DFT results

| formula | system | method | remark | log10 of the reaction rate per free site in s⁻¹ from the gas phase at 1 Torr and 25 °C | log10 of the reaction rate per free site in s⁻¹ from the gas phase at 1 Torr and 250 °C | log10 of the reaction rate per free site in s⁻¹ from the gas phase at 1 Torr and 600 °C | base-10 logarithm of the first-order rate constant in s⁻¹ for reaction of the adsorbed reactant at 25 °C | base-10 logarithm of the first-order rate constant in s⁻¹ for reaction of the adsorbed reactant at 250 °C | base-10 logarithm of the first-order rate constant in s⁻¹ for reaction of the adsorbed reactant at 600 °C |
|---|---|---|---|---|---|---|---|---|---|
| hydroxylated α-cristobalite SiO2(101) (4.9 OH/nm², single silanols) | etch step (*NH)SiF(CH3)2 + HCl(g) → *NH2 + SiClF(CH3)2(g) (HCl breaking the last Si-N back bond), supercell cross-section 1.63 nm² | transition-state theory on rev-vdW-DF2//r2SCAN+rVV10 | r2SCAN+rVV10 missed its lab check on barriers; a higher saddle may lie on the way; the saddle covers only a later part of the step | -2.4 | -0.6 | 0.5 | -0.4 | 4.9 | 7.7 |